First-principles data

low-density a-InGaZnO4 model with ρ = 4.75 g·cm⁻³, H atom (neighbours Ga at 1.65 Å (which has 3 O), In at 1.97 Å (4 O); nearest O at 2.59 and 2.74 Å) at an O vacancy holding one H (charge +1; as H on metal; the missing O was bonded to 2 In and 1 Ga; nearest metals Ga at 1.7 Å, In at 2.0 Å, In at 2.4 Å, Ga at 3.3 Å and Zn at 3.8 Å) / LAK on r2SCAN geometries (remark: such values missed their lab check, which had only other elements; a learned potential made the glass) / quadrupolar coupling C_Q(²H): 0.085 MHz / electric field gradient asymmetry parameter: 0.03